cubic Y2O3 (Ia-3, #206), Hf_Y–Ge_Y, charge -2, on the Y site with 6 O at 2.28 Å and the Y site with 6 O at 2.25 to 2.33 Å, atom: O with 1 Hf at 1.97 Å and 2 Y at 2.20 to 2.31 Å, 2.0 Å from the defect by r2SCAN ΔSCF (remark: such values missed their lab check) => core-level O 1s binding-energy shift (relative to the perfect crystal) -0.99 eV, initial-state part of the O 1s shift (relative to the perfect crystal) -0.86 eV, final-state (screening) part of the O 1s shift (relative to the perfect crystal) -0.13 eV
In2S3 bilayer of the α-In2Se3 type, fourfold side down over fourfold side up, going from AcBbA BcCaB to AcBbA CaAbC stacking by sliding, anion sites in capitals, lowest plane first, at a biaxial strain of +4% by r2SCAN+rVV10 (remark: not checked against measurements) => lattice constant (fixed at the lone layer's with this strain) 4.022 Å, magnitude of the electrostatic potential step across a lone α-In2Se3-type In2S3 layer on this lattice 1.552 V, change in the electrostatic potential step (vacuum above minus below) -135.8 mV, switchable 2D polarization (half the magnitude of the change in the vertical dipole per area) 0.601 pC/m, interlayer binding energy 15.80 meV/Å², peak interlayer shear stress 451 MPa
a Si vacancy near the interface of SiO2 on Si0.5Ge0.5(001) strained to Si, 4.9 Å into the Si0.5Ge0.5 from interface 1, at a site bonded to 2 Ge + 2 Si by HISS (remark: one site in one model; one charge is only metastable; the defect moves or rebonds away from this site; a nearby site is lower; a lower state of another sort isn't counted; the same calculation in HSE06 missed its lab check) => transition level above valence band of Si0.5Ge0.5 (-2/-3) 1.14 eV
reaction Si2H6* → 2 SiH3* on Ru/Si-terminated CsCl-type RuSi(110) precovered with 6.2 CO per nm², supercell area of 0.97 nm² by r2SCAN+rVV10//rev-vdW-DF2 (remark: not checked against measurements; an adsorbate has partly split; an adsorbed state may be short-lived; it may split as it lands) => reaction energy (each species adsorbed separately) -1.66 eV